Sr₂CaBN₃ in P4/mmm; PET-OMat-S (machine-learned potential); lowest optical phonon at the zone centre (negative if imaginary) 35.24 cm⁻¹
Ba₂TiS₃Se in Immm; PET-OMat-S (machine-learned potential); lowest optical phonon at the zone centre (negative if imaginary) -138.7 cm⁻¹
MgRuGa in I4mm; DFT (PBEsol); lowest optical phonon at the zone centre (negative if imaginary) 168.6 cm⁻¹
Ca₄Pd₂Au in R-3m; DFT (PBEsol); lowest optical phonon at the zone centre (negative if imaginary) 55.78 cm⁻¹
ordered ZnSe₀.₅Te₀.₅ in Cm; DFT (PBEsol); lowest optical phonon at the zone centre (negative if imaginary) 44.12 cm⁻¹
CoNi₂Sn₄ in C2/m; DFT (PBEsol); lowest optical phonon at the zone centre (negative if imaginary) 95.00 cm⁻¹
RaSrCdSb2 in Cmc21; PET-MAD-S 1.6 (machine-learned potential); lowest optical phonon at the zone centre (negative if imaginary) 38.10 cm⁻¹
CdHgZn3Te5 in Cm; Stillinger-Weber (force field); lowest optical phonon at the zone centre (negative if imaginary) 39.20 cm⁻¹
Cs₂TiBr₅I in I4mm; PET-MAD-S 1.6 (machine-learned potential); lowest optical phonon at the zone centre (negative if imaginary) 24.97 cm⁻¹
Co₂NiAl₃ in P3m1; EAM (force field); lowest optical phonon at the zone centre (negative if imaginary) 101.3 cm⁻¹
Ru3ZnSi2 in P4/mmm; PET-MAD-S 1.6 (machine-learned potential); lowest optical phonon at the zone centre (negative if imaginary) 69.03 cm⁻¹
Zr₃Co₂PdAl₃ in P-62m; MACE-MPA-0 (machine-learned potential); lowest optical phonon at the zone centre (negative if imaginary) 97.09 cm⁻¹
strontium monofluorophosphate in P2₁/c; SevenNet-0 (machine-learned potential); lowest optical phonon at the zone centre (negative if imaginary) 68.59 cm⁻¹
Rb2KAs in P63/mmc; SevenNet-0 (machine-learned potential); lowest optical phonon at the zone centre (negative if imaginary) 42.26 cm⁻¹
In₃BiSe in P2₁/m; DFT (PBEsol); lowest optical phonon at the zone centre (negative if imaginary) 20.19 cm⁻¹
Li₂CaI₄ in C2/m; DFT (PBEsol); lowest optical phonon at the zone centre (negative if imaginary) 32.88 cm⁻¹
FrZnBi in P-6m2; DFT (PBEsol); lowest optical phonon at the zone centre (negative if imaginary) 39.99 cm⁻¹
Ti₂N₂O in Cmc2₁; DFT-LDA; lowest optical phonon at the zone centre (negative if imaginary) 87.79 cm⁻¹
Sr₆Rh₂Ag in P-31m; DFT (PBEsol); lowest optical phonon at the zone centre (negative if imaginary) 46.47 cm⁻¹
YNbSn in P4/nmm; MACE-MPA-0 (machine-learned potential); lowest optical phonon at the zone centre (negative if imaginary) 74.90 cm⁻¹
ordered InSe₀.₅S₀.₅ in P6₃mc; rVV10; lowest optical phonon at the zone centre (negative if imaginary) 13.08 cm⁻¹
LaCu₃P₂ in C2/m; MACE-MPA-0 (machine-learned potential); lowest optical phonon at the zone centre (negative if imaginary) 65.23 cm⁻¹
CoNiInSb in P2₁; DFT (PBEsol); lowest optical phonon at the zone centre (negative if imaginary) 80.69 cm⁻¹
MgSc₂Ni in P4/mmm; DFT (PBEsol); lowest optical phonon at the zone centre (negative if imaginary) 136.8 cm⁻¹